Calculated properties

Compound & System & Functional & Remark & Slab LUMO energy relative to vacuum after the reaction step (any gaseous product removed) [eV] \\
\hline
SiO$_{2}$(101) (α-cristobalite, 4.9 single silanols/nm²) & reaction Ga-O-H* + InMe3 → Ga-O-InMe2* + CH4 (next cycle's ligand exchange; following O-H* + GaMe3 → O-GaMe2* + CH4 and then O-GaMe2* + H2O → O-GaMe(OH)* + CH4 and then O-GaMe(OH)* + H2O → O-Ga(OH)2* + CH4; the grafted Ga is bonded to one O and one OH of the surface), lateral cell size 1.63 nm² & HSE06-D3(BJ)//r²SCAN+rVV10 & the reference surface relaxed to a lower form; the starting fragment isn't quite the equation's & -1.30 \\